First-principles data

Within r2SCAN meta-GGA, an isolated Rh solute atom in cubic ScHf6N8 (Fm-3m, no. 225) is found to have a solution energy of Rh of 1.30 eV, a solution energy of Rh at the solubility limit of 1.74 eV and a Rh-induced volume change per dopant atom of -2.8 Å3.

Within r2SCAN meta-GGA, an isolated Rh solute atom in orthorhombic YTa2N4 (Cmcm, no. 63) is found to have a solution energy of Rh of 1.99 eV, a solution energy of Rh at the solubility limit of 2.20 eV and a Rh-induced volume change per dopant atom of -0.6 Å3.

Within r2SCAN meta-GGA, an isolated Rh solute atom in hexagonal Ir2B (P63/mmc, no. 194) is found to have a solution energy of Rh of -0.24 eV, a solution energy of Rh at the solubility limit of 0.02 eV and a Rh-induced volume change per dopant atom of -0.6 Å3.

Within r2SCAN meta-GGA, an isolated Rh solute atom in tetragonal Ti8CN4 (P-4m2, no. 115) is found to have a solution energy of Rh of 1.13 eV, a solution energy of Rh at the solubility limit of 2.42 eV and a Rh-induced volume change per dopant atom of -1.9 Å3.

An isolated Rh solute atom in monoclinic Ti6C5 (C2/m, no. 12) was studied in r2SCAN meta-GGA, where its solution energy of Rh equals 1.61 eV, its solution energy of Rh at the solubility limit equals 2.33 eV and its Rh-induced volume change per dopant atom equals -1.4 Å3.

An isolated Rh solute atom in trigonal Hf6C (P-31m, no. 162) was studied in DFT (PBEsol), where its solution energy of Rh equals 0.11 eV, its solution energy of Rh at the solubility limit equals 1.92 eV and its Rh-induced volume change per dopant atom equals -10.0 Å3.

An isolated Rh solute atom in hexagonal WRu3 (P63/mmc, no. 194) was studied in r2SCAN meta-GGA, where its solution energy of Rh equals -0.52 eV, its solution energy of Rh at the solubility limit equals -0.03 eV, its Rh-induced volume change per dopant atom equals -0.1 Å3 and its solute–vacancy binding energy of rhodium equals 0.04 eV.

Within r2SCAN meta-GGA, an isolated Rh solute atom in C40 TaSi2 is found to have a solution energy of Rh of -0.33 eV, a solution energy of Rh at the solubility limit of 1.40 eV, a Rh-induced volume change per dopant atom of -3.7 Å3 and a solute–vacancy binding energy of rhodium of 0.74 eV.

A dilute Rh solute in Ti4C3 (C2/m) was studied in r2SCAN meta-GGA, where its solution energy of Rh equals 1.46 eV, its solution energy of Rh at the solubility limit equals 2.84 eV and its Rh-induced volume change per dopant atom equals 14.8 Å3.

Within r2SCAN meta-GGA, an isolated Rh solute atom in orthorhombic MoGe2 (Pnma, no. 62) is found to have a solution energy of Rh of 0.07 eV, a solution energy of Rh at the solubility limit of 1.19 eV and a Rh-induced volume change per dopant atom of 0.2 Å3.

Within r2SCAN meta-GGA, an isolated Rh solute atom in tetragonal ScHf4N4 (I4/m, no. 87) is found to have a solution energy of Rh of 0.97 eV, a solution energy of Rh at the solubility limit of 2.58 eV and a Rh-induced volume change per dopant atom of 3.5 Å3.

An isolated Rh solute atom in tetragonal W8Cr (I4/mmm, no. 139) was studied in r2SCAN meta-GGA, where its solution energy of Rh equals 0.55 eV, its solution energy of Rh at the solubility limit equals 0.95 eV and its Rh-induced volume change per dopant atom equals 2.5 Å3.